{"formula": "Li2BiCu4O8", "sg": "P2/c", "xc": "r²SCAN", "net moment [μB/atom]": 0.00}
{"formula": "trigonal Zr₂₇O₁₁", "sg": "P321", "xc": "r²SCAN", "net moment [μB/atom]": 0.00}
{"formula": "hexagonal CsGdO₂", "sg": "P6₃/mmc", "xc": "HSE", "net moment [μB/atom]": 0.00}
{"formula": "monoclinic Rb₂NaLiYb₄I₁₂", "sg": "C2/m", "xc": "r2SCAN+rVV10", "net moment [μB/atom]": 0.00}
{"formula": "rhombohedral Na₃Ta₃W₈N₁₆", "sg": "R3̄m", "xc": "r2SCAN+rVV10", "net moment [μB/atom]": 0.00}
{"formula": "orthorhombic K₃VS₄", "sg": "Pnma", "xc": "r2SCAN+rVV10", "net moment [μB/atom]": 0.00}
{"formula": "rhombohedral Zr₃₀In₅CBi₁₈", "sg": "R3̄m", "xc": "r²SCAN", "net moment [μB/atom]": 0.00}
{"formula": "cubic MgTaCoZn", "sg": "F4̄3m", "xc": "r²SCAN", "net moment [μB/atom]": 0.00}